{"formula": "amorphous InGaO_x (In/Ga = 3/1)", "case": "In atom (bonded to 6 O at 2.02 to 2.36 Å), defect-free, quenched sample 1", "xc": "r2SCAN with semicore states", "remark": "such values missed their lab check, which had only other elements; a learned potential made the glass; the sign means little, as η is near 1", "QCC C_Q for In-115 [MHz]": 260}
{"formula": "low-density amorphous InGaZnO₄ (4.75 g/cm³)", "case": "In atom (bonded to 5 O and 1 H; to 5 O without the defect; 1.90 Å from the defect) at interstitial H (charge -1; as H on metal; nearest metals Zn at 1.7 Å, In at 1.9 Å, In at 3.4 Å, Zn at 3.5 Å and Ga at 3.5 Å)", "xc": "DFT (r2SCAN)", "remark": "such values missed their lab check, which had only other elements; a learned potential made the glass; usually not the lowest form at this charge; includes a lasting rearrangement of the glass", "QCC C_Q for In-115 [MHz]": 314, "η (EFG)": 0.44}
{"formula": "amorphous InGaZnO_x (In/Ga/Zn molar ratio 5/1/6)", "case": "In atom (bonded to 4 O and 1 H; to 4 O without the defect; 1.87 Å from the defect) at an O vacancy holding two H (charge +2; as one H on metal and a hydroxyl; the missing O was bonded to 2 In and 1 Ga; nearest metals Ga at 1.7 Å, In at 2.1 Å, Zn at 3.2 Å, In at 3.3 Å and Zn at 3.4 Å)", "xc": "LAK on r2SCAN geometries", "remark": "such values missed their lab check, which had only other elements; a learned potential made the glass", "QCC C_Q for In-115 [MHz]": -213}
{"formula": "amorphous InGaZnO_x (In/Ga/Zn molar ratio 3/1/2)", "case": "In atom (bonded to 4 O at 2.00 to 2.10 Å), defect-free, quenched sample 5", "xc": "HSE06 on r2SCAN geometries", "remark": "such values missed their lab check, which had only other elements; a learned potential made the glass", "QCC C_Q for In-115 [MHz]": 252}
{"formula": "amorphous In-Ga-Zn oxide (In:Ga:Zn = 4:1:1)", "case": "In atom (bonded to 5 O; 3.44 Å from the defect) at an O vacancy holding one H (charge -1; as H on metal; the missing O was bonded to 2 In and 1 Ga; nearest metals In at 1.7 Å, In at 1.8 Å, In at 2.1 Å, In at 3.0 Å and In at 3.6 Å)", "xc": "LAK on r2SCAN geometries", "remark": "such values missed their lab check, which had only other elements; a learned potential made the glass; it may ionize in a larger cell; metals trap two of the electrons, and in HSE06 such forms are almost never as stable as charge +1", "QCC C_Q for In-115 [MHz]": 267}
{"formula": "amorphous InGaZnO_x (In/Ga/Zn molar ratio 2/1/1)", "case": "In atom (bonded to 6 O; to 5 O without the defect; 3.68 Å from the defect) at interstitial H (charge -1; as H on metal; nearest metals Ga at 1.6 Å, Zn at 2.4 Å, In at 2.7 Å, In at 3.3 Å and In at 3.3 Å)", "xc": "DFT (r2SCAN)", "remark": "such values missed their lab check, which had only other elements; a learned potential made the glass; usually not the lowest form at this charge", "QCC C_Q for In-115 [MHz]": -252, "η (EFG)": 0.55}
{"formula": "amorphous InGaZnO_x (In/Ga/Zn molar ratio 3/2/1)", "case": "In atom (bonded to 5 O; to 6 O without the defect; 3.00 Å from the defect) at interstitial H (charge -1; as a hydroxyl; nearest metals Ga at 2.4 Å, Zn at 2.6 Å, In at 2.7 Å, Ga at 2.8 Å and In at 2.9 Å)", "xc": "DFT (r2SCAN)", "remark": "such values missed their lab check, which had only other elements; a learned potential made the glass; it may ionize in a larger cell; metals trap two of the electrons, and in HSE06 such forms are almost never as stable as charge +1", "QCC C_Q for In-115 [MHz]": -174, "η (EFG)": 0.28}
{"formula": "In₂O₃ in the amorphous state", "case": "In atom (bonded to 5 O at 2.09 to 2.22 Å), defect-free, quenched sample 2", "xc": "LAK on r2SCAN geometries", "remark": "such values missed their lab check, which had only other elements; a learned potential made the glass", "QCC C_Q for In-115 [MHz]": 220}